* L21 TiMn2Al(110) slab, 4.2 Å film: PBEsol+SOC (remark: doubtful) theoretical band gap 0.00 eV
* delta-Pd2Al3 (P-3m1), (10-10) surface, 7.3 Å film: v2-sregTM theoretical band gap 0.00 eV
* Cu3AgO4 (Pmmm, no. 47): HSE (remark: doubtful: a missing or small moment may come from starting with too little spin, or none) theoretical band gap 0.00 eV
* Pb2Sn2S3Te (P-1, no. 2): optPBE-vdW (remark: doubtful: the gap is so narrow that the bands may be crossed or inverted) theoretical band gap 0.11 eV
* BaScAuTe3(110) slab (Cmcm, no. 63), 8.3 Å film: r²SCAN theoretical band gap 1.18 eV
* Mg2Zr2Zn, (001) film, about 10 Å thick (on the ordered crystal's own axes), with Cd for the outermost Mg: r²SCAN theoretical band gap 0.00 eV
* Zr2Ir2CoNiAl2 (P-4m2, no. 115): WC theoretical band gap 0.00 eV
* VRu3(10-10) slab (P6_3/mmc, no. 194), 4.7 Å film: HSE theoretical band gap 0.00 eV
* ThOsSi3 (I4mm, no. 107): HSE theoretical band gap 0.00 eV
* Ti2Al, (010) thin film, about 9 Å thick: HISS theoretical band gap 0.00 eV
* CaAgAsO4(100) slab (I-4, no. 82), 13.9 Å film: rMS-RPBEl theoretical band gap 1.93 eV
* Mg4In3Ga(110) slab (P4/mmm, no. 123), 11.3 Å film: GGA-PBEsol theoretical band gap 0.00 eV
* Pt2NiPdS8 (P-1, no. 2): rVV10 theoretical band gap 0.00 eV
* Cs2AgCuBr6(100) slab (I4/mmm, no. 139), 11.1 Å film: HISS+SOC theoretical band gap 1.23 eV
* MnPt3Cu(110) slab (Cmcm, no. 63), 7.6 Å film: GGA-PBEsol (remark: not the ground state) theoretical band gap 0.00 eV
* ZrBrClI2 (C2, no. 5): r²SCAN0 theoretical band gap 4.18 eV